Simulation summary

LAK ΔSCF on r2SCAN geometries run on a-InGaZnO4 (low density, 4.75 g/cc), In atom (with a share of the trapped electrons; neighbours O at 2.11, 2.12 and 2.21 Å; nearest metal Zn at 2.64 Å; 1.87 Å from the defect) at an O vacancy (charge 0; the missing O was bonded to 2 In and 1 Zn; nearest metals Zn at 1.6 Å, In at 1.9 Å, In at 2.5 Å, Ga at 3.0 Å and Ga at 3.5 Å) (remark: not checked against measurements; a learned potential made the glass) finished: ΔEB(In 3d) with respect to the pristine-film In average = -0.14 eV